crystal & functional & remark & static relative permittivity of the film normal to the interface \\
\hline
film of BaF$_{2}$ (111) on GaSe monolayer & r2SCAN+rVV10 & this method missed its lab check & 7.39 \\
film of LaYO$_{3}$ (100) on Ag (110) & r2SCAN+rVV10 & this method missed its lab check & 27.2 \\
film of rhombohedral Al$_{2}$O$_{3}$ (0001) on Ni (111) & r2SCAN+rVV10 & this method missed its lab check & 11.3 \\
film of Ta$_{2}$O$_{5}$ (100) on Pd (111) & r2SCAN+rVV10 & this method missed its lab check & 28.1 \\
film of ZrSiO$_{4}$ (110) on TiN (100) & r2SCAN+rVV10 & this method missed its lab check & 12.5 \\
film of rhombohedral Al$_{2}$O$_{3}$ (0001) on NiAl (111), which rearranged & r2SCAN+rVV10 & this method missed its lab check & 11.3 \\
film of La$_{2}$Zr$_{2}$O$_{7}$ (110) on Al (110) & r2SCAN+rVV10 & this method missed its lab check & 28.1 \\
film of β-Si$_{3}$N$_{4}$ on Si (111) & r2SCAN+rVV10 & not checked against measurements & 7.70 \\
film of BaF$_{2}$ (111) on rock-salt NbN (100) & r2SCAN+rVV10 & this method missed its lab check & 7.40 \\
film of trigonal La$_{2}$O$_{3}$ (0001) on Ni (111) & r2SCAN+rVV10 & this method missed its lab check & 25.2 \\
R-3m YOF(0001) on Fm-3m Ir(100) & r2SCAN+rVV10 & this method missed its lab check & 11.3 \\
Pm-3m BaZrO3(110) on Fm-3m Ni(110) & r2SCAN+rVV10 & it rests on a soft mode; this method missed its lab check & 48.7 \\
film of rhombohedral Ga$_{2}$O$_{3}$ (0001) on Au (111) & r2SCAN+rVV10 & this method missed its lab check & 17.8 \\
film of Ta$_{2}$O$_{5}$ (100) on WS$_{2}$ monolayer & r2SCAN+rVV10 & this method missed its lab check & 28.1 \\
film of CaZrO$_{3}$ (001) on NiAl (110) & r2SCAN+rVV10 & this method missed its lab check & 28.9 \\
film of HfO$_{2}$ (011) (Pbca) on WC (11$\bar{2}$0) & r2SCAN+rVV10 & this method missed its lab check & 20.1 \\
film of BeO (11$\bar{2}$0) on TaC (100) & r2SCAN+rVV10 & this method missed its lab check & 6.69 \\
film of Si$_{2}$CN$_{4}$ (100) on Fe (110) & r2SCAN+rVV10 & this method missed its lab check & 5.12 \\
film of Zr$_{3}$GeO$_{8}$ (101) on Ag (111) & r2SCAN+rVV10 & this method missed its lab check & 26.5 \\
film of LaOF (101) on Mo (110) & r2SCAN+rVV10 & this method missed its lab check & 13.7 \\
Pm-3m LaAlO3(110) on Im-3m Nb(110) & r2SCAN+rVV10 & this method missed its lab check & 29.7 \\
film of t-HfO$_{2}$ (001) on MoN (10$\bar{1}$0) & r2SCAN+rVV10 & this method missed its lab check & 16.8 \\
film of cubic ZrO$_{2}$ (111) on hexagonal Co (0001) & r2SCAN+rVV10 & it rests on a soft mode; this method missed its lab check & 37.4 \\
film of Ta$_{2}$O$_{5}$ (100) on Pt (111) & r2SCAN+rVV10 & this method missed its lab check & 28.2 \\